rev-vdW-DF2 run on reaction Mo((CH3)3CN)2(N(CH3)2)2* → Mo((CH3)3CN)(N(CH3)2)2* + (CH3)3CN* on Mo(110) precovered with 24.0 B per nm², surface cell area 1.75 nm² (remark: this method missed its lab check on clean surfaces' barriers; the saddle has no imaginary mode on a rigid slab; the surface itself rearranges; the search may have missed a lower arrangement of the layer; DFT didn't follow the whole path) finished: apparent activation energy relative to the gas-phase reactant = -3.00 eV, ΔΔE_TS (covered − clean, each vs. gas phase) = 1.22 eV
rev-vdW-DF2 run on reaction Ru(EtCp)(dmpd)* → Ru(cyclo[C(CHCH3)CHCHCHCH])(dmpd)* + H* on Ru(0001) precovered with 0.6 (EtCp) per nm², 1.59 nm² cell, dmpd: 2,4-dimethylpentadienyl (remark: this method missed its lab check on clean surfaces' barriers; any barrier to entering the layer is left out) finished: apparent activation energy relative to the gas-phase reactant = -0.88 eV
rev-vdW-DF2 run on HCl* → Cl* + H* on Cl-precovered Rh(111) (7.0 Cl atoms/nm²), surface cell area 1.01 nm² (remark: this method missed its lab check on clean surfaces' barriers; any barrier to entering the layer is left out) finished: apparent activation energy relative to the gas-phase reactant = 0.17 eV